Simulation summary

Al7GaN8 (Cm, #8), W replacing Al, an ordered alloy, on the 4b site with 4 N neighbours at a mean 1.89 Å / hybrid DFT (HSE06) (remark: spin-orbit coupling matters here, and is left out; less sure for a partly filled d or f shell; a charge may not be stable; the host's gap may be too narrow) / (0/-1) thermodynamic transition level above the valence band edge: 4.85 eV / (0/-1) thermodynamic transition level below the conduction band edge: 0.38 eV / (-1/-2) thermodynamic transition level above the valence band edge: 4.94 eV / (-1/-2) thermodynamic transition level below the conduction band edge: 0.29 eV
HZO (HfZrO4) (P-1, #2), C replacing Hf, an ordered alloy / G0W0 from r2SCAN + r2SCAN relaxation energies (remark: a charge may not be stable; the host's gap may be too narrow; the carriers probably lie mostly on the host's atoms; not converged with the cell's size; not checked against measurements) / (0/-1) thermodynamic transition level above the valence band edge: 4.77 eV
GeSi3 (P-4m2), Li on Ge's site, an ordered alloy / hybrid DFT (HSE06) (remark: a charge may not be stable; this method missed its lab check) / (0/-1) thermodynamic transition level above the valence band edge: 0.50 eV / (0/-1) thermodynamic transition level below the conduction band edge: 0.43 eV / (-1/-2) thermodynamic transition level above the valence band edge: 0.73 eV / (-1/-2) thermodynamic transition level below the conduction band edge: 0.19 eV
zinc-blende gallium(III) phosphide, Ti replacing Ga / r2SCAN with HSE06 band edges (remark: less sure for a partly filled d or f shell; this method missed its lab check) / (+1/0) thermodynamic transition level above the valence band edge: 0.83 eV / (+1/0) thermodynamic transition level below the conduction band edge: 1.43 eV / (0/-1) thermodynamic transition level above the valence band edge: 1.55 eV / (0/-1) thermodynamic transition level below the conduction band edge: 0.71 eV [experiment: GaP (F-43m): defect level above the valence band = 1 eV (for Ti, donor, Ti3+/Ti4+, Ga site, capacitance spectroscopy), defect level below the conduction band = 0.5 eV (for Ti, acceptor), defect level below the conduction band = 0.5 eV (for Ti, acceptor, substitutional, DLTS and DLOS)]
monoclinic gallia, N replacing O, on the O site with 3 Ga neighbours at a mean 1.87 Å, net spin 0 μB at charge +1 and 1 μB at charge 0 / DD-r2SCAN / (+1/0) thermodynamic transition level above the valence band edge: 2.01 eV / (+1/0) thermodynamic transition level below the conduction band edge: 3.53 eV
an adatom of O on free-standing monolayer WSi2N4 / rev-vdW-DF2 (remark: an unsure charge correction; such values missed their lab check) / (-1/-2) thermodynamic transition level above the valence band edge: 1.43 eV / (-1/-2) thermodynamic transition level below the conduction band edge: 0.65 eV / vacuum-referenced (-1/-2) charge transition level: -3.92 eV
N substitutional at the S site of freestanding single-layer 2H-WS2 / dielectric-dependent range-separated hybrid r2SCAN (remark: such values missed their lab check) / (+1/0) thermodynamic transition level above the valence band edge: 0.21 eV / (+1/0) thermodynamic transition level below the conduction band edge: 2.72 eV / vacuum-referenced (+1/0) charge transition level: -6.22 eV / (0/-1) thermodynamic transition level above the valence band edge: 1.33 eV / (0/-1) thermodynamic transition level below the conduction band edge: 1.60 eV / vacuum-referenced (0/-1) charge transition level: -5.10 eV
wurtzite cadmium selenide (P6_3mc, #186), Zn interstitial / r2SCAN+rVV10 with HSE06 band edges (remark: a lower state may be missing; spin-orbit coupling matters here, and is left out) / (+1/0) thermodynamic transition level above the valence band edge: 1.54 eV / (+1/0) thermodynamic transition level below the conduction band edge: 0.05 eV
alpha-quartz silicon dioxide (P3_221, #154), Ir interstitial, net spin 1 μB at charge 0 and 0 μB at charge -1 / DFT (r2SCAN) (remark: this method missed its lab check) / (0/-1) thermodynamic transition level above the valence band edge: 4.23 eV / (0/-1) thermodynamic transition level below the conduction band edge: 2.38 eV
monoclinic hafnium dioxide, B interstitial, in its lowest form at each charge / hybrid DFT (HSE06) (remark: not checked against measurements) / (+1/-1) thermodynamic transition level above the valence band edge: 4.89 eV / dε(+1/-1)/dP, referenced to the VBM: -3 meV/GPa / pressure coefficient of E_C − ε(+1/-1): 4 meV/GPa
interstitial Pd inside the layer in free-standing monolayer 2H-WSe2 / r2SCAN+rVV10 + SOC (remark: the same atoms are lower as another defect; such values missed their lab check) / (+2/+1) thermodynamic transition level above the valence band edge: -0.62 eV / (+2/+1) thermodynamic transition level below the conduction band edge: 2.03 eV / vacuum-referenced (+2/+1) charge transition level: -5.71 eV / (+1/0) thermodynamic transition level above the valence band edge: 0.28 eV / (+1/0) thermodynamic transition level below the conduction band edge: 1.13 eV / vacuum-referenced (+1/0) charge transition level: -4.81 eV
Sn on Mo's site in free-standing monolayer 2H-MoS2 / hybrid DFT (HSE06) (remark: such values missed their lab check) / (-1/-2) thermodynamic transition level above the valence band edge: 2.10 eV / (-1/-2) thermodynamic transition level below the conduction band edge: 0.13 eV / vacuum-referenced (-1/-2) charge transition level: -4.28 eV
wurtzite beryllia (P6_3mc, #186), B replacing Be, in its lowest form at each charge / hybrid DFT (HSE06) (remark: not checked against measurements) / (+1/-1) thermodynamic transition level above the valence band edge: 7.44 eV / dε(+1/-1)/dP, referenced to the VBM: 24 meV/GPa / pressure coefficient of E_C − ε(+1/-1): 26 meV/GPa
monoclinic zirconium oxide, Cl replacing O, in its lowest form at each charge / hybrid DFT (HSE06) (remark: not checked against measurements) / (0/-1) thermodynamic transition level above the valence band edge: 5.13 eV / dε(0/-1)/dP, referenced to the VBM: 7 meV/GPa / pressure coefficient of E_C − ε(0/-1): -11 meV/GPa
Zr_N in free-standing monolayer β-ZrNCl / r2SCAN+rVV10 + SOC (remark: an unsure charge correction; such values missed their lab check) / (-1/-2) thermodynamic transition level above the valence band edge: 3.01 eV / (-1/-2) thermodynamic transition level below the conduction band edge: -0.81 eV / vacuum-referenced (-1/-2) charge transition level: -3.94 eV
4H-silicon carbide, Ir replacing Si, on the hexagonal site of Si, net spin 2 μB at charge -1 and 3 μB at charge -2 / HISS (remark: this method missed its lab check) / (-1/-2) thermodynamic transition level above the valence band edge: 3.09 eV / (-1/-2) thermodynamic transition level below the conduction band edge: 0.59 eV